Within HISS, Gd substituting for Y (site 2 of 3) in monoclinic Y2O3 in C2/m (1 in 18) is found to have a calculated widest gap in the density of states around E_F of 6.427 eV, a calculated E_gap (HOMO-LUMO) of 6.427 eV, a M_tot per cell of 7 μB and a largest local magnetic moment (spin contribution) of 6.916 μB. Measurements on undoped Y2O3 (Ia-3) find a band gap of 5.6 eV (approximate value).

monoclinic RbGaP in No. 12 was studied in PBEsol, where its calculated widest gap in the density of states around E_F equals 0.449 eV and its calculated E_gap (HOMO-LUMO) equals 0.449 eV.

Sn substituting for Si (site 1 of 2) in GeSi2N4 in P21/m (1 in 8) was studied in HSE06, where its calculated widest gap in the density of states around E_F equals 4.716 eV and its calculated E_gap (HOMO-LUMO) equals 4.716 eV.

Within r2SCAN, a neutral Mg interstitial in Fr2MgS2 in Ibam (30-atom cell) is found to have a calculated widest gap in the density of states around E_F of 1.591 eV and a calculated E_gap (HOMO-LUMO) of 1.261 eV.

Neutral Pᵢ in monoclinic Ba₂P₇Br in No. 11 (periodic cell with 40 atoms) was studied in HSE06, where its calculated widest gap in the density of states around E_F equals 1.491 eV and its calculated E_gap (HOMO-LUMO) equals 0.000 eV.

Neutral V_S (site 2 of 2) in trigonal In₅GaSe₄S₂ in No. 156 (periodic cell with 36 atoms) was studied in M11, where its calculated widest gap in the density of states around E_F equals 4.993 eV and its calculated E_gap (HOMO-LUMO) equals 4.993 eV.

Cl substituting for O (site 1 of 3) in La2HfO5 in C2/c (2.5% Cl) was studied in HSEsol, where its calculated widest gap in the density of states around E_F equals 3.515 eV, its calculated E_gap (HOMO-LUMO) equals 1.150 eV, its M_tot per cell equals 1 μB and its largest local magnetic moment (spin contribution) equals 0.052 μB.

Neutral Oᵢ in rhombohedral Y₆IrO₁₂ in No. 148 (periodic cell with 38 atoms) was studied in r2SCAN, where its calculated widest gap in the density of states around E_F equals 2.550 eV and its calculated E_gap (HOMO-LUMO) equals 0.793 eV.

Within HSE06, Si_Sb in a sheet of Bi₄Sb₂SeTe₈ (1 out of 4) is found to have a calculated widest gap in the density of states around E_F of 0.578 eV and a calculated E_gap (HOMO-LUMO) of 0.000 eV.

Ag_Cu in monoclinic Cu₂Al₂Se₃Te in No. 5 (12.5% Ag doping) was studied in HSE06, where its calculated widest gap in the density of states around E_F equals 2.101 eV and its calculated E_gap (HOMO-LUMO) equals 2.101 eV.

As_Te (next to 3 Cd and 1 Mg) in monoclinic MgCd₃S₃Te in No. 8 (1 out of 4) was studied in HSE06 (remark: doubtful: a missing or small moment may come from starting with too little spin, or none), where its calculated widest gap in the density of states around E_F equals 1.026 eV and its calculated E_gap (HOMO-LUMO) equals 0.000 eV.

Neutral As_Ga (next to 2 As and 2 P) in orthorhombic Ga₄NPAs₂ in No. 38 (periodic cell with 32 atoms) was studied in HSE06, where its calculated widest gap in the density of states around E_F equals 0.687 eV and its calculated E_gap (HOMO-LUMO) equals 0.687 eV.